First-principles data

When gaseous FeCpH(CO) (name: carbonyl(cyclopentadienyl)hydridoiron) is calculated with CCSD(T)//ωB97X-D3(BJ) (remark: not checked against measurements), the vertical ionisation energy (VIE) is 7.86 eV and the adiabatic ionisation potential (AIP) for forming the rearranged cation is 7.26 eV.
We ran B2GP-PLYP-D3(BJ)//ωB97X-D3(BJ) on gaseous SeH(OSiMe3) (name: hydrido(trimethylsiloxo)selenium) (remark: not checked against measurements) and found that its vertical ionisation energy (VIE) is 8.78 eV, its adiabatic ionization energy is 8.18 eV, its adiabatic electron affinity EA_ad is 0.97 eV and its first VDE of the corresponding monoanion is 3.12 eV.
When gaseous SbCl2(NHtBu) (name: (tert-butylamido)dichloroantimony) is calculated with r2SCAN-D4//ωB97X-D3(BJ) (remark: not checked against measurements), the vertical ionisation energy (VIE) is 8.76 eV, the adiabatic electron affinity EA_ad is 1.53 eV and the first VDE of the corresponding monoanion is 2.71 eV.
When gaseous Ti(OMe)3(OSiMe3) (name: trimethoxo(trimethylsiloxo)titanium) is calculated with ωB97M-V//ωB97X-D3(BJ) (remark: not checked against measurements), the vertical ionisation energy (VIE) is 9.66 eV, the adiabatic ionization energy is 8.71 eV, the adiabatic electron affinity EA_ad is 0.66 eV and the first VDE of the corresponding monoanion is 1.57 eV.
When gaseous Mg(OH)(acac) (name: (acetylacetonato)(hydroxo)magnesium) is calculated with ωB97M-V//ωB97X-D3(BJ) (remark: not checked against measurements), the vertical ionisation energy (VIE) is 8.95 eV, the adiabatic ionization energy is 8.51 eV, the adiabatic electron affinity EA_ad is 0.25 eV and the first VDE of the corresponding monoanion is 0.55 eV.
When gaseous NbCl5(NHMe2) (name: pentachloro(dimethylamine)niobium) is calculated with PBE0-D3(BJ)//ωB97X-D3(BJ) (remark: not checked against measurements), the vertical ionisation energy (VIE) is 10.10 eV, the AIE (cation is a loosely bound fragment complex) is 8.63 eV, the vertical first electron affinity is 2.49 eV, the adiabatic electron affinity EA_ad is 2.85 eV and the first VDE of the corresponding monoanion is 3.06 eV.
When gaseous BMe2(NC4H8) (name: dimethyl(pyrrolidino)borane) is calculated with PBE0-D3(BJ)//ωB97X-D3(BJ), the vertical ionisation energy (VIE) is 8.48 eV.
When gaseous MoO2(NH2)(iPr-amd) (name: amido(N,N'-diisopropylacetamidinato)dioxomolybdenum) is calculated with PBE0-D3(BJ)//ωB97X-D3(BJ) (remark: not checked against measurements), the vertical ionisation energy (VIE) is 7.78 eV, the adiabatic ionization energy is 7.51 eV, the vertical first electron affinity is 0.09 eV, the adiabatic electron affinity EA_ad is 0.94 eV and the first VDE of the corresponding monoanion is 1.91 eV.
When gaseous ReO2Cl3 (name: trichlorodioxorhenium) is calculated with CCSD(T)//ωB97X-D3(BJ) (remark: not checked against measurements), the vertical ionisation energy (VIE) is 10.96 eV, the adiabatic ionization energy is 10.45 eV, the vertical first electron affinity is 3.35 eV, the adiabatic electron affinity EA_ad is 3.84 eV and the first VDE of the corresponding monoanion is 4.09 eV.
We ran B2GP-PLYP-D3(BJ)//ωB97X-D3(BJ) on gaseous La(NMe2)2(OH) (name: bis(dimethylamido)(hydroxo)lanthanum) (remark: not checked against measurements) and found that its vertical ionisation energy (VIE) is 7.29 eV, its adiabatic ionization energy is 6.54 eV, its vertical first electron affinity is 0.19 eV, its adiabatic electron affinity EA_ad is 0.37 eV and its first VDE of the corresponding monoanion is 0.47 eV.
When gaseous Zr(NHtBu)(OMe)3 (name: (tert-butylamido)trimethoxozirconium) is calculated with B2GP-PLYP-D3(BJ)//ωB97X-D3(BJ) (remark: not checked against measurements), the vertical ionisation energy (VIE) is 7.98 eV and the adiabatic ionization energy is 7.34 eV.
When gaseous BMe2(dmae) (name: (2-dimethylaminoethoxy)dimethylborane) is calculated with r2SCAN-D4//ωB97X-D3(BJ) (remark: not checked against measurements), the vertical ionisation energy (VIE) is 8.12 eV and the AIE (cation is a loosely bound fragment complex) is 7.47 eV.
We ran ωB97M-V//ωB97X-D3(BJ) on gaseous LaCl3(CO) (name: carbonyltrichlorolanthanum) (remark: not checked against measurements) and found that its vertical ionisation energy (VIE) is 11.11 eV, its adiabatic ionization energy is 10.01 eV, its vertical first electron affinity is 0.60 eV, its adiabatic electron affinity EA_ad is 1.75 eV and its first VDE of the corresponding monoanion is 2.56 eV.
We ran r2SCAN-D4//ωB97X-D3(BJ) on gaseous CoCl2(NMe3) (name: dichloro(trimethylamine)cobalt) (remark: not checked against measurements; this method's vertical and adiabatic electronic energies are in an impossible order, so at least one is poor) and found that its vertical ionisation energy (VIE) is 8.45 eV.
We ran PBE0-D3(BJ)//ωB97X-D3(BJ) on gaseous ZrH(vinyl)3 (name: hydridotrivinylzirconium) (remark: not checked against measurements) and found that its vertical ionisation energy (VIE) is 8.78 eV, its adiabatic ionisation potential (AIP) for forming the rearranged cation is 5.63 eV, its adiabatic electron affinity (anion optimises to a rearranged structure) is 0.52 eV and its vertical detachment energy of the rearranged anion is 0.89 eV.
We ran B2GP-PLYP-D3(BJ)//ωB97X-D3(BJ) on gaseous Rh(CO)(NO) (name: carbonyl(nitrosyl)rhodium) (remark: not checked against measurements; this method's vertical and adiabatic electronic energies are in an impossible order, so at least one is poor) and found that its vertical ionisation energy (VIE) is 9.04 eV.